Simulation summary

formula, symmetry, case, theory, remark, result
FeB-type TiB, -, -, DFT-HSE06, -, N(E) within ~0.2 eV of E_F 0.334 states/eV per atom
ScAlPAs, "R3m, No. 160", -1% biaxial strain parallel to (11-20), MS-B86bl, -, theoretical min. direct gap 1.770 eV
ScCuS2, "P3m1, No. 156", -, SevenNet-0+D3(BJ) (machine-learned potential), without LO-TO splitting, highest optical phonon frequency at Γ 352 cm^-1
MoSTe, "C2/m, No. 12", lattice parameters set to HfSTe values, rev-vdW-DF2, -, magnetic moment 0.0 μB/atom
Ga2Al2P3As, "R3m, No. 160", -, DFT-r2SCAN, -, cell volume per atom 21 A^3/atom
Ga4AlSb3As2, "Imm2, No. 44", -, DFT-r2SCAN, -, unit cell dimension a 4.220 angstrom; b 21.12 angstrom; unit-cell parameter c 5.931 angstrom; density 5.158 g cm⁻³; average nearest-neighbor distance 2.531 angstrom
Mg2Zn2S3Se, "P3m1, No. 156", -, DFT-r2SCAN, -, density 3.357 g cm⁻³; average nearest-neighbor distance 2.390 angstrom; unit cell dimension a 3.948 angstrom; unit-cell parameter c 12.99 angstrom; average distance from the Mg site to its 4 nearest neighbors 2.474 angstrom
IrRh3In4, "Im-3m, No. 229", -, DFT-PBEsol, -, N(E) within ~0.4 eV of E_F 0.479 states/eV per atom; highest zone-center phonon frequency of the computed cell 209.2 cm^-1; formation energy referenced to the Pm-3m phases of RhIn and IrIn -6.304 meV/atom
NbTa2W3, P-3m1, -, DFT-r2SCAN, -, density 16.61 g cm⁻³; average nearest-neighbor distance 2.762 angstrom; unit cell dimension a 4.567 angstrom; unit-cell parameter c 5.569 angstrom; average distance from the Nb site to its 8 nearest neighbors 2.794 angstrom
TaAgCu2, P4/mmm, -, OFR2, -, N(E) within ~0.2 eV of E_F 0.642 states/eV per atom; average band velocity magnitude at E_F 4.923 10⁵ m/s
LaTiPt2Al, "I-4m2, No. 119", lattice parameters set to SrTiPt2Al values, r2SCAN-L, -, theoretical E_g 0.0 eV
Cs2MgI3Br, "Immm, No. 71", -, PET-OMAD-S (machine-learned potential), -, K_0 14 GPa
Zn4CuSi, "P4/mmm, No. 123", -, PET-OMat-S (machine-learned potential), -, lowest zone-center optical phonon frequency (negative if imaginary) 60.30 cm^-1
Sr3Al2O6, "I4/mmm, No. 139", -, DFT-PBEsol, -, cell volume per atom 13 A^3/atom
Ba2Sr2Ag4Sb3As, "Cm, No. 8", -, DFT-HSE06, -, cell volume per atom 29 A^3/atom
MgBeSn2P2As2, "P1, No. 1", -, DFT-HSE06, -, cell volume per atom 23 A^3/atom